formula & functional & remark & result \\
\hline
gas-phase reaction In(NEt2)3 → InH(NEt2)2 + EtN=CHMe & ωB97M-V//PBE0-D3(BJ) & not checked against measurements & enthalpy of activation at 298 K (one step) 144.2 kJ mol⁻¹; ΔG‡ (298 K, 1 bar), one step 147 kJ mol⁻¹; ΔG‡ (500 K, 1 bar), one step 148 kJ mol⁻¹; ΔG‡ (700 K, 1 bar), one step 149 kJ mol⁻¹ \\
vapor-phase conversion of RhCl3 and N2O to RhOCl3 and N2 via oxygen transfer & CCSD(T)//ωB97X-D3(BJ) & the same calculation in ωB97M-V missed its lab check on activation energies; a ground state's spin is unsure; a large T1 diagnostic; its basis overbinds saddles with such heavy atoms, so the barrier is probably too low & ΔH‡ (298 K, singlet path, vs. separated reactants) 60.4 kJ mol⁻¹ \\
formation of MoO$_{2}$F and HF from MoO$_{2}$F$_{2}$ and a free H atom via gas-phase abstraction & ωB97M-V//ωB97X-D3(BJ) & this method missed its lab check on activation energies & enthalpy of activation at 298 K (doublet pathway, from separated reactants) 55.3 kJ mol⁻¹ \\
gas-phase oxidative addition of H$_{2}$O to Rh(CH$_{2}$CHCH$_{2}$)(CO) to form RhH(CH$_{2}$CHCH$_{2}$)(OH)(CO) & PBE0-D3(BJ)//ωB97X-D3(BJ) & the same calculation in ωB97M-V missed its lab check on activation energies & ΔH‡ (298 K, singlet path, vs. separated reactants) 45.8 kJ mol⁻¹ \\
gas-phase reaction CrCp2 + H2O → CrCp(OH) + CpH & r²SCAN-D4//PBE0-D3(BJ) & not checked against measurements; the saddle lies below the separated products; a ground state's spin is unsure; the products need a change of spin; the barrier from the reactants' complex may be much higher & enthalpy of activation at 298 K (one step, relative to separated reactants) 104.1 kJ mol⁻¹ \\
gas-phase reaction Li(NEtMe) → LiH + MeN=CHMe & ωB97M-V//PBE0-D3(BJ) & not checked against measurements; the saddle lies below the separated products & enthalpy of activation at 298 K (one step) 80.4 kJ mol⁻¹; ΔG‡ (298 K, 1 bar), one step 79 kJ mol⁻¹; ΔG‡ (500 K, 1 bar), one step 78 kJ mol⁻¹; ΔG‡ (700 K, 1 bar), one step 76 kJ mol⁻¹ \\
gas-phase protolysis IrCp(CO)2 + CH3OH → Ir(CH3O)(CO)2 + CpH & ωB97M-V//ωB97X-D3(BJ) & this method missed its lab check on activation energies; the saddle lies below the separated products & ΔH‡ (298 K, singlet path, vs. separated reactants) 99.3 kJ mol⁻¹ \\
gas-phase reaction ZnH(OiPr) → ZnH2 + Me2CO & r²SCAN-D4//PBE0-D3(BJ) & not checked against measurements & enthalpy of activation at 298 K (one step) 115.7 kJ mol⁻¹ \\
gas-phase reaction TaF4(NiPr2) → TaF4(NHiPr) + propene & CCSD(T)//PBE0-D3(BJ) & not checked against measurements & enthalpy of activation at 298 K (one step) 249.8 kJ mol⁻¹ \\
gas-phase reaction Se(OMe)2 → SeH(OMe) + HCHO & PBE0-D3(BJ) & not checked against measurements & enthalpy of activation at 298 K (one step) 178.7 kJ mol⁻¹; Δ‡S (one step, 298 K, 1 bar) -7 J/(mol K) \\
gas-phase reaction Al(CH3)ClF → AlF + CH3Cl & r²SCAN-D4//PBE0-D3(BJ) & the same calculation in ωB97M-V missed its lab check on main-group barriers; the program warned about an electronic state; a bond opens before this saddle, over an unknown barrier & activation enthalpy at 298 K (one step) 415.5 kJ mol⁻¹ \\
gas-phase conversion of SiH$_{2}$I$_{2}$ to SiH$_{3}$SiH$_{2}$I via silylation by SiH$_{4}$ with release of HI & r²SCAN-D4//ωB97X-D3(BJ) & not checked against measurements & ΔH‡ (298 K, singlet path, vs. separated reactants) 176.0 kJ mol⁻¹ \\
gas-phase protolysis NiCp2 + HCl → NiCpCl + CpH & PW6B95-D3(BJ)//ωB97X-D3(BJ) & the same calculation in ωB97M-V missed its lab check on activation energies; part of the path wasn't followed, so the barrier may be higher & ΔH‡ (298 K, triplet path, vs. separated reactants) 53.2 kJ mol⁻¹ \\
the gas-phase reaction MoH6 + NH3 → MoH5(NH2) + H2 & CCSD(T)//PBE0-D3(BJ) & not checked against measurements; the reactants first form a complex; the barrier from the reactants' complex may be much higher & enthalpy of activation at 298 K (one step, relative to separated reactants) -25.6 kJ mol⁻¹ \\
gas-phase reaction Hf(NMe2)3(O2CH) → HfH(NMe2)3 + CO2 & ωB97M-V//PBE0-D3(BJ) & not checked against measurements & enthalpy of activation at 298 K (one step) 181.7 kJ mol⁻¹; ΔG‡ (298 K, 1 bar), one step 182 kJ mol⁻¹; ΔG‡ (500 K, 1 bar), one step 182 kJ mol⁻¹; ΔG‡ (700 K, 1 bar), one step 182 kJ mol⁻¹ \\
gas-phase proton-transfer reaction BCl$_{3}$ + HCOOH → BCl$_{2}$OCHO + HCl & PW6B95-D3(BJ)//ωB97X-D3(BJ) & the same calculation in ωB97M-V missed its lab check on activation energies & ΔH‡ (298 K, singlet path, vs. separated reactants) -4.7 kJ mol⁻¹ \\
the gas-phase reaction TiCl4 + SiH4 → TiHCl3 + SiH3Cl & CCSD(T)//PBE0-D3(BJ) & not checked against measurements & enthalpy of activation at 298 K (one step, relative to separated reactants) 127.0 kJ mol⁻¹ \\
the gas-phase reaction Si(NEtMe)(OMe)3 → SiH(OMe)3 + MeN=CHMe & r²SCAN-D4//PBE0-D3(BJ) & not checked against measurements & enthalpy of activation at 298 K (one step) 283.6 kJ mol⁻¹ \\
gas-phase reaction Zr(MeCp)2Me(OMe) + H2O → Zr(MeCp)2(OH)(OMe) + CH4 & ωB97M(2)//PBE0-D3(BJ) & not checked against measurements; the barrier from the reactants' complex may be much higher & enthalpy of activation at 298 K (one step, relative to separated reactants) 44.5 kJ mol⁻¹ \\
gas-phase reaction As(OEt)3 → As(OH)(OEt)2 + C2H4 & ωB97M-V//PBE0-D3(BJ) & not checked against measurements & enthalpy of activation at 298 K (one step) 247.3 kJ mol⁻¹; ΔG‡ (298 K, 1 bar), one step 249 kJ mol⁻¹; ΔG‡ (500 K, 1 bar), one step 250 kJ mol⁻¹; ΔG‡ (700 K, 1 bar), one step 250 kJ mol⁻¹ \\
gas-phase reaction Mo(OtBu)4 → Mo(OH)(OtBu)3 + Me2C=CH2 & ωB97M(2)//ωB97M-V & not checked against measurements; the functionals disagree widely; a ground state's spin is unsure; the program warned about an electronic state; the products need a change of spin & enthalpy of activation at 298 K (one step) 227.2 kJ mol⁻¹ \\
gas-phase reaction Sn(NEtMe)4 + H2S → Sn(NEtMe)3(SH) + HNEtMe & ωB97M-V//PBE0-D3(BJ) & not checked against measurements; the reactants first form a complex; the barrier from the reactants' complex may be much higher & enthalpy of activation at 298 K (one step, relative to separated reactants) -1.4 kJ mol⁻¹; single-step activation free energy from separated reactants at 298 K and 1 bar 46 kJ mol⁻¹; single-step activation free energy from separated reactants at 500 K and 1 bar 79 kJ mol⁻¹; single-step activation free energy from separated reactants at 700 K and 1 bar 112 kJ mol⁻¹ \\
the gas-phase oxidative addition Rh(CH2CHCH2)(CO)2 + SiH2Cl2 → Rh(CH2CHCH2)(SiH2Cl)Cl(CO)2 & PW6B95-D3(BJ)//ωB97X-D3(BJ) & the same calculation in ωB97M-V missed its lab check on activation energies & ΔH‡ (298 K, singlet path, vs. separated reactants) 66.9 kJ mol⁻¹ \\
gas-phase reaction AlH2(CH3O) → AlH3 + HCHO & RPBE//PBE0-D3(BJ) & the same calculation in ωB97M-V missed its lab check on main-group barriers; the saddle lies below the separated products & activation enthalpy at 298 K (one step) 165.8 kJ mol⁻¹ \\